Calculated properties

| crystal | space group | method | result |
|---|---|---|---|
| monoclinic Ce2NiS4 | #11 | r2SCAN | electric field gradient (EFG) Vzz at nickel nuclei -7.31 ×10²¹ V/m²; η of the EFG at Ni 0.41; absolute value of eQV_zz/h at the nickel nucleus 28.6 MHz; highest ν_NQR(Ni) 14.7 MHz |
| monoclinic NaH3Se2O6 (sodium trihydrogen selenite) | #14 | r2SCAN | electric field gradient (EFG) Vzz at sodium nuclei 0.65 ×10²¹ V/m²; η of the EFG at Na 0.23; absolute value of eQV_zz/h at the sodium nucleus 1.62 MHz; highest ν_NQR(Na) 0.819 MHz; electric field gradient (EFG) Vzz at selenium nuclei -38.5 ×10²¹ V/m²; η of the EFG at Se 0.31 |
| rhombohedral Y8P3NS4 | #166 | r2SCAN | electric field gradient (EFG) Vzz at phosphorus nuclei -0.61 ×10²¹ V/m²; η of the EFG at P 0.05; electric field gradient (EFG) Vzz at nitrogen nuclei 0.51 ×10²¹ V/m²; η of the EFG at N 0.00; absolute value of eQV_zz/h at the nitrogen nucleus 0.253 MHz; highest ν_NQR(N) 0.189 MHz |
| Fe4Co | I4/m | r2SCAN | electric field gradient (EFG) Vzz at iron nuclei 0.87 ×10²¹ V/m²; η of the EFG at Fe 0.51; electric field gradient (EFG) Vzz at cobalt nuclei 0.56 ×10²¹ V/m²; η of the EFG at Co 0.00; absolute value of eQV_zz/h at the cobalt nucleus 5.71 MHz; highest ν_NQR(Co) 1.22 MHz |
| tetragonal YZr2Ga4 | #139 | r2SCAN | electric field gradient (EFG) Vzz at yttrium nuclei 9.38 ×10²¹ V/m²; η of the EFG at Y 0.00; electric field gradient (EFG) Vzz at zirconium nuclei -4.95 ×10²¹ V/m²; η of the EFG at Zr 0.00; absolute value of eQV_zz/h at the zirconium nucleus 21.1 MHz; highest ν_NQR(Zr) 6.32 MHz |
| hexagonal ordered Hf0.5Zr0.5Sb0.5P0.5 | #186 | r2SCAN | electric field gradient (EFG) Vzz at hafnium nuclei -5.32 ×10²¹ V/m²; η of the EFG at Hf 0.00; absolute value of eQV_zz/h at the hafnium nucleus 433 MHz; highest ν_NQR(Hf) 92.9 MHz; electric field gradient (EFG) Vzz at zirconium nuclei -1.74 ×10²¹ V/m²; η of the EFG at Zr 0.00 |
| ZrRhIrSn | I-4m2 | r2SCAN | electric field gradient (EFG) Vzz at tin nuclei 6.85 ×10²¹ V/m²; η of the EFG at Sn 0.00 |
| Li2Mn2CrO6 | P21 | r²SCAN+U | electric field gradient (EFG) Vzz at chromium nuclei 0.85 ×10²¹ V/m²; η of the EFG at Cr 0.74; absolute value of eQV_zz/h at the chromium nucleus 3.07 MHz; highest ν_NQR(Cr) 1.67 MHz |